Calculations on the etch step (*Si)2Si(OH)2 + HF(g) → (*Si)SiF(OH)2 + *SiH (HF breaking the Si-Si back bond; once the site has reacted with 1 H2O) on mono-H-terminated Si(111), one H per top-layer Si (surface area of 1.15 nm² per cell) with r2SCAN+rVV10 (remark: this method missed its lab check on barriers) yield an activation energy from the adsorbed state of 1.53 eV, a transition-state energy vs. reactants at infinite separation of 1.00 eV and an Eb,rev of 2.21 eV.
With CCSD(T)//ωB97X-D3(BJ), we obtain for the gas-phase dissociative electron attachment e⁻ + InMeBr → InMe⁻ + Br (remark: not checked against measurements) an Eth (thermochemical, 0 K) of 2.02 eV.